Computed values

formula & space group & system & theory & result \\
\hline
(112) CoIr₃ surface & I4/mmm, #139 & CoIr₃ termination above CoIr₃ & r2SCAN & surface energy 2.40 J/m² \\
SrAs₂O₆ & P3̄1m, #162 & hydrogen at an interstitial site (Hᵢ) & r2SCAN with HSE06 band edges & charge-state transition level (-1/+1) referenced to the VBM 4.59 eV; charge-state transition level (-1/+1) under the CBM 1.00 eV \\